Calculated properties

We ran DFT (PBEsol) on a (010)-oriented film of Hf2TiIrO8 (~10 Å thick ({110} of the parent tetragonal lattice), outermost O replaced by S) and found that its electronic density of states near the Fermi level (within about 0.2 eV) is 0.298 states/eV per atom, its spin polarization near the Fermi level is -69.09 % and its maximum site-projected spin moment is 0.430 Bohr magnetons.
When a neutral Se vacancy (site 2 of 3) in a sheet of ordered W0.5Mo0.5S0.5Se1.5 (36-site supercell) is calculated with r2SCAN-L (remark: doubtful), the E_vac − E_VBM is 5.57 eV.
When an I atom occupying a Te lattice site (site 2 of 3) in Mg2ZnTe3 in Cc (x_I = 4.17%) is calculated with r2SCAN meta-GGA, the theoretical largest spacing between adjacent energy levels near the Fermi level is 2.624 eV and the theoretical HOMO-LUMO energy gap ΔEHL is 0.000 eV.
When a neutral Ca interstitial in Ca4Cu in Pm-3m (supercell of 40 atoms, under copper-rich conditions) is calculated with DFT (PBEsol) (remark: doubtful: the cells may differ in a second way, such as a distortion that only some of them made, so their differences needn't come from the stated change), the defect formation enthalpy ΔHf is 0.42 eV.
We ran HSE12s on Y2IrNi(010) in Amm2 (d_slab = 3.9 Å) and found that its theoretical energy gap is 0.00 eV.
When Mn4Al3 in I4/mmm is calculated with r2SCAN meta-GGA (remark: without LO-TO splitting), the ω_max(Γ) is 430 cm^-1.
We ran PET-OMAD-S (machine-learned potential) on a Nb atom occupying a W lattice site (site 2 of 2) in ordered W0.75Mo0.25O3 in Pmm2 (1 in every 6 substituted) and found that its substitution energy E_sub is -0.21 eV.
We ran HISS+SOC on stannite Ag2CdGeSe4(100) (d_slab = 14.7 Å) and found that its electron affinity χ is 5.13 eV.
We ran r2SCAN meta-GGA on an Y atom occupying a Ca lattice site in reznitskyite (CaMgVO4F) (1 in every 4 substituted) and found that its M_tot per cell is 1 Bohr magnetons and its maximum site-projected spin moment is 0.742 Bohr magnetons.
When a neutral Ag antisite on the Mg site in Mg3Y3AuAgCu in P3 (27-atom simulation cell, with respect to the elemental phases) is calculated with HSE06 hybrid DFT (remark: doubtful: it includes the strain energy of another functional's geometry), the defect formation enthalpy ΔHf is -0.03 eV.
We ran HSE06 hybrid DFT on an Y atom occupying a Ba lattice site in Ba2ZnAl7 in P-4m2 (1 in every 8 substituted) and found that its electronic density of states near the Fermi level (within about 0.4 eV) is 0.224 states/eV per atom.
We ran DD-r2SCANH on a Bi atom occupying a Sb lattice site in ordered AlAs0.2Sb0.8 in I-4 (1 in every 16 substituted) and found that its theoretical largest spacing between adjacent energy levels near the Fermi level is 1.913 eV and its theoretical HOMO-LUMO energy gap ΔEHL is 1.913 eV.
When Ag substituting for Hg (site 1 of 3) in Cd5Hg3Se4Te4 in Pm (1 in 6) is calculated with DFT (PBEsol), the theoretical HOMO-LUMO energy gap ΔEHL is 0.000 eV.
We ran r2SCAN meta-GGA on Ni3Te2Se4(110) in C2/m (d_slab = 14.4 Å) and found that its E_surf is 0.74 J/m^2.
When MnNb2Ge in Ama2 is calculated with PET-OMat-S (machine-learned potential), the polycrystalline shear wave velocity is 2.977 km s⁻¹ and the Debye temperature derived from elastic moduli is 397.6 K.
When Cu4InSn2Bi in Pmm2 is calculated with SG4, the electronic density of states near the Fermi level (within about 0.4 eV) is 0.331 states/eV per atom and the formation energy referenced to the Pmm2 phases of Cu4Sn3Bi and Cu4In3Bi is -10.01 meV atom⁻¹.
When CaPdCd(100) in Pnma (d_slab = 10.8 Å) is calculated with DFT-LDA, the electronic density of states near the Fermi level (within about 0.2 eV) is 0.488 states/eV per atom.
When a Ge atom occupying an Al lattice site in CoAl2 in P4/mmm (1 in every 16 substituted) is calculated with r2SCAN meta-GGA, the a-axis lattice constant is 4.078 Å, the c is 2.632 Å, the avg. dopant–NN distance (10 neighbors) is 2.641 Å and the lattice volume change on a per-atom basis is -0.233 %.
When Ta5VRhNi in Pmm2 is calculated with r2SCAN meta-GGA, the E_form is -0.20 eV per atom.
We ran r2SCAN meta-GGA on the (110) surface of RuIrCuAl in P4mm (10.1 Å film) and found that its electronic density of states near the Fermi level (within about 0.2 eV) is 0.750 states/eV per atom.
We ran optB86b-vdW on an Yb atom occupying a Sc lattice site in Sc2IrO6 in P4_2/mnm (1 in every 8 substituted) and found that its electronic density of states near the Fermi level (within about 0.4 eV) is 0.622 states/eV per atom.
When the (010) surface of MnFe2Co8Ni in Cmm2 (15.7 Å film) is calculated with MEAM (force field), the E_surf is 2.13 J/m^2.
When SnGeTe2 in Cmcm is calculated with HISS (remark: doubtful: it includes the strain energy of another functional's geometry), the formation energy referenced to the I4/mmm phases of GeTe and SnTe is 10.57 meV atom⁻¹.
We ran HSE12 on a Sb atom occupying a Se lattice site (site 2 of 4) in Mg3Cd3S2Se4 in Cm (1 in every 12 substituted) (remark: doubtful) and found that its theoretical largest spacing between adjacent energy levels near the Fermi level is 1.106 eV.